Simulation summary

| Crystal | Symmetry | System | Theory | Remark | Result |
|---|---|---|---|---|---|
| La3YTe4F4 | P2/m | - | DFT (PBEsol) | - | bulk modulus B 54 GPa |
| hexagonal perovskite BaNiO3 | - | -3% uniaxial strain along [0001], other dimensions held | SevenNet-0 (machine-learned potential) | without LO-TO splitting | highest-frequency Γ mode without LO–TO splitting 555 cm^-1 |
| Ge2Si | P-3m1 | -1.5% biaxial strain in the (0001) plane | MS2 | - | volume per atom 21.3 Å³/atom |
| TiMo2Ru3 | P4/mmm | on the lattice of TiTa2Ru3 | DFT-LDA | - | average DOS within approximately ±0.2 eV of the Fermi level 1.210 states/eV per atom |